We ran r²SCAN on a neutral yttrium-on-strontium antisite defect in Sr-Mg-Y compound SrMg2Y (space group P4/mmm, #123) (32-atom supercell) and found that its mean outward NN displacement Δr around the defect is -0.072 Å and its displacement d_max of the most displaced host atom is 0.100 Å.
We ran r²SCAN on the neutral indium vacancy (site 3 of 6) in In6P2As3Sb (space group P1, #1) (24-atom supercell) and found that its mean outward NN displacement Δr around the defect is -0.648 Å and its displacement d_max of the most displaced host atom is 2.418 Å.
When the neutral iron vacancy (site 2 of 2) in lithium iron oxide LiFeO3 (space group P1, #1) (30-atom supercell) is calculated with r²SCAN (remark: not the ground state), the mean outward NN displacement Δr around the defect is 0.201 Å and the displacement d_max of the most displaced host atom is 0.305 Å.
We ran r²SCAN on the neutral nitrogen vacancy (site 3 of 3) in La2SrP2N6 (space group P-1, #2) (33-atom supercell) and found that its mean outward NN displacement Δr around the defect is -0.371 Å and its displacement d_max of the most displaced host atom is 0.765 Å.
When the neutral palladium vacancy in Ca-Pd compound Ca3Pd2 (space group P4/mbm, #127) (30-atom supercell) is calculated with r²SCAN, the mean outward NN displacement Δr around the defect is 0.063 Å and the displacement d_max of the most displaced host atom is 0.117 Å.
When the neutral niobium vacancy (site 6 of 8) in ordered NbAs0.25P0.75 (space group Pm, #6) (32-atom supercell) is calculated with r²SCAN, the mean outward NN displacement Δr around the defect is -0.017 Å and the displacement d_max of the most displaced host atom is 0.130 Å.
We ran r²SCAN on a neutral As vacancy in BaTiNiAs2 (space group I-4m2) (25-atom cell) and found that its mean outward NN displacement Δr around the defect is -0.208 Å and its displacement d_max of the most displaced host atom is 0.400 Å.
We ran r²SCAN on a neutral palladium-on-silicon antisite defect (next to 4 Ni, 4 Pd and 1 Pt) in platinum palladium nickel silicide PtPdNi2Si2 (space group P4mm, #99) (24-atom supercell) and found that its mean outward NN displacement Δr around the defect is 0.130 Å and its displacement d_max of the most displaced host atom is 0.273 Å.
When a neutral Mn vacancy (site 2 of 2) in Mn3O4 (space group I41/a) (28-atom cell) is calculated with r²SCAN (remark: doubtful: the result may have an error that comes from the set-up or the analysis), the mean outward NN displacement Δr around the defect is 0.290 Å.
When a neutral Al vacancy (site 1 of 3) in Ti4AgAl5 (space group P4/mmm) (40-atom cell) is calculated with r²SCAN, the mean outward NN displacement Δr around the defect is -0.009 Å and the displacement d_max of the most displaced host atom is 0.067 Å.
We ran r²SCAN on the neutral nickel vacancy (next to 8 Al and 6 Ni) in Ni-Cu-Al compound Ni3CuAl2 (space group P4/mmm, #123) (24-atom supercell) and found that its mean outward NN displacement Δr around the defect is -0.018 Å and its displacement d_max of the most displaced host atom is 0.069 Å.
We ran r²SCAN on a neutral potassium-on-lead antisite defect in potassium lead hafnium selenide K2PbHfSe4 (space group P2/m, #10) (32-atom supercell) and found that its mean outward NN displacement Δr around the defect is 0.096 Å and its displacement d_max of the most displaced host atom is 0.110 Å.